DFT results

WC gives Sr2YLuAg2Se6 (space group Cm, monoclinic) (remark: doubtful: it includes the strain energy of another functional's geometry) an energy of formation of -1.59 eV/atom.
PET-OMAD-S (machine-learned potential) gives CsRbTl2Hg2S4 (space group P2) an energy of formation of -0.54 eV/atom.
MACE-MPA-0 (machine-learned potential) predicts that GeCu3 (space group P63/mmc, hexagonal) has an energy of formation of 0.00 eV/atom.
r2SCAN gives Sr2SF2 (space group I4/mmm) an energy of formation of -3.46 eV/atom.
LDA gives PbSnSTe (space group P2/m, monoclinic) an energy of formation of -0.40 eV/atom.
HSE06 predicts that Ba4Cd4SiGe3 (space group I4mm, tetragonal) has an energy of formation of -0.48 eV/atom.
PBEsol gives Hg7S2Te5 (space group R3m, rhombohedral) an energy of formation of -0.13 eV/atom.
r2SCAN gives Mg2BN2Cl (space group C2/c) an energy of formation of -1.38 eV/atom.
LDA gives MoCoRh5Ga (space group Pmmm) an energy of formation of -0.29 eV/atom.
PBEsol gives Zr6GaGe (space group P-6m2, hexagonal) an energy of formation of -0.39 eV/atom.
mBEEF gives Ti2CuAl5 (space group P4/mmm, tetragonal) (remark: doubtful: it includes the strain energy of another functional's geometry) an energy of formation of -0.28 eV/atom.
LDA predicts that NbAu (space group Cmme, orthorhombic) has an energy of formation of -0.16 eV/atom.
PET-OMat-S+D3(BJ) (machine-learned potential) predicts that Cs2PbBr6 (space group Fm-3m) has an energy of formation of -1.42 eV/atom.
PET-OMat-S (machine-learned potential) predicts that Pt3Ni2Cd (space group P4/mmm, tetragonal) has an energy of formation of -0.13 eV/atom.
rev-vdW-DF2 predicts that Ti6AuPd (space group Pm-3, cubic) has an energy of formation of -0.37 eV/atom.
PBEsol gives MgZn2SeTe2 (space group P3m1, trigonal) an energy of formation of -0.58 eV/atom.